{"formula": "WRu7", "sg": "P-6m2", "xc": "r2SCAN", "directionally averaged linear thermal expansion coefficient αL at 1000 K [ppm/°C]": 6.7, "directionally averaged linear thermal expansion coefficient αL at 1300 K [ppm/°C]": 6.8}